* TaW2SnS8, P substituting for S (next to 3 W) in a sheet, 1 in 32: HSE electronic density of states near the Fermi level (within about 0.4 eV) 0.190 states/eV per atom
* TaNbCr3Ni in P2/m, no. 10: HSE electronic density of states near the Fermi level (within about 0.4 eV) 0.911 states/eV per atom
* YScIn6 in P4/mmm, Cd substituting for In (next to 8 In and 4 Y), 1 in 24: GGA-PBEsol electronic density of states near the Fermi level (within about 0.4 eV) 0.425 states/eV per atom
* Ta5Ga2C3 in R-3m, Cl substituting for C (site 2 of 2), 16.7% Cl: r2SCAN+SOC electronic density of states near the Fermi level (within about 0.4 eV) 0.339 states/eV per atom
* Hf2Ta2C3N in Pmmm, no. 47, neutral N on the C site (NC) (next to 2 Hf and 4 Ta), 32-atom cell: MS1 electronic density of states near the Fermi level (within about 0.4 eV) 0.244 states/eV per atom
* HfTi2C2N in I4mm, no. 107: HSE electronic density of states near the Fermi level (within about 0.4 eV) 0.193 states/eV per atom
* MgY2ScC in P4/mmm, no. 123: HLE17 electronic density of states near the Fermi level (within about 0.4 eV) 0.923 states/eV per atom
* TaMo7 in P4/mmm, neutral Mo vacancy (site 1 of 4), 32-atom cell: r²SCAN electronic density of states near the Fermi level (within about 0.4 eV) 0.602 states/eV per atom
* Pd2P in P31m, no. 157, Zn replacing Pd (ZnPd) (11-fold site), 1 in 18: r²SCAN (remark: doubtful: this method may have relaxed the cell to another structure than the given one) electronic density of states near the Fermi level (within about 0.4 eV) 0.462 states/eV per atom
* U2AsN2 in P-3m1, neutral As vacancy, 30-atom cell: GGA-PBEsol electronic density of states near the Fermi level (within about 0.4 eV) 1.762 states/eV per atom, spin polarization ratio near the Fermi energy 65.30 %, net spin magnetization integrated over the cell 20.12 Bohr magnetons, largest single-site spin moment (m_max) 1.272 Bohr magnetons
* Ca8CuNi3 in Pm, no. 6: BEEF-vdW electronic density of states near the Fermi level (within about 0.4 eV) 0.802 states/eV per atom
* PtAu2 in I4/mmm, no. 139, Ni replacing Pt (NiPt), 1 in 9: r²SCAN electronic density of states near the Fermi level (within about 0.4 eV) 0.513 states/eV per atom
* V5B2C in I4/mcm, no. 140, neutral C on the B site (C_B), 32-atom cell: r²SCAN electronic density of states near the Fermi level (within about 0.4 eV) 0.392 states/eV per atom
* Ru2BiO6 in P-31m, neutral Bi interstitial, 27-atom cell: HSE electronic density of states near the Fermi level (within about 0.4 eV) 0.286 states/eV per atom
* Sc3ZrGe2C2 in P3m1, no. 156, Ti replacing Zr (TiZr), 1 in 4: r²SCAN electronic density of states near the Fermi level (within about 0.4 eV) 0.273 states/eV per atom
* Ag5In in R3m, no. 160: r2SCAN+rVV10 (remark: doubtful) electronic density of states near the Fermi level (within about 0.4 eV) 0.233 states/eV per atom
* CaBi2RuO6 in R3, Cd substituting for Bi (site 1 of 2), 1 in 6: AM05 electronic density of states near the Fermi level (within about 0.4 eV) 0.436 states/eV per atom, spin polarization ratio near the Fermi energy -31.50 %, net spin magnetization integrated over the cell 4.706 Bohr magnetons, largest single-site spin moment (m_max) 1.612 Bohr magnetons
* YRh4Si2 in P42/mnm, no. 136, Ga replacing Si (GaSi), 1 in 8: HSE electronic density of states near the Fermi level (within about 0.4 eV) 0.436 states/eV per atom
* CuTiZrS4 in Imma, no. 74, neutral missing Cu atom (VCu), 28-atom cell: r2SCAN+D3(BJ)-ATM electronic density of states near the Fermi level (within about 0.4 eV) 0.433 states/eV per atom
* Hf3Pt2PdZnIn2 in Cm, neutral Zn interstitial, 27-atom cell: vdW-DF2 electronic density of states near the Fermi level (within about 0.4 eV) 0.434 states/eV per atom
* CaLaPt4 in F-43m, Pd substituting for Pt, 1 in 16: r²SCAN electronic density of states near the Fermi level (within about 0.4 eV) 0.561 states/eV per atom
* V4GaC3 in P63/mmc, no. 194, S replacing C (S_C) (site 1 of 2), 16.7% S: HSE12s electronic density of states near the Fermi level (within about 0.4 eV) 0.416 states/eV per atom
* Ba2SrFeO6 in I4/m, no. 87, Cl replacing O (ClO) (site 1 of 2), 1 in 24: GGA-PBEsol electronic density of states near the Fermi level (within about 0.4 eV) 0.471 states/eV per atom, spin polarization ratio near the Fermi energy -38.93 %, net spin magnetization integrated over the cell 15 Bohr magnetons, largest single-site spin moment (m_max) 2.252 Bohr magnetons
* Pt2SSe2Te in Pm, no. 6, neutral Se self-interstitial (Se_i), 24-atom cell: r²SCAN electronic density of states near the Fermi level (within about 0.4 eV) 0.241 states/eV per atom